Within r²SCAN+rVV10, NbSnSe4 (C2/m, No. 12) is found to have a mean distance from the Nb site to its 6 nearest neighbours of 2.613 Å.
Nb3WS7Te (Pm, No. 6) was studied in r²SCAN+rVV10, where its mean distance from the Nb site to its 6 nearest neighbours equals 2.491 Å.
NbSn3S3Se5 (Pm) was studied in rev-vdW-DF2, where its mean distance from the Nb site to its 6 nearest neighbours equals 2.541 Å.
ZrNbSe4 (P2/m) was studied in r²SCAN+rVV10, where its mean distance from the Nb site to its 6 nearest neighbours equals 2.620 Å.
Within DFT-r2SCAN, AgNbO3 (silver metaniobate) (C2/m, No. 12) is found to have a mean distance from the Nb site to its 6 nearest neighbours of 2.031 Å.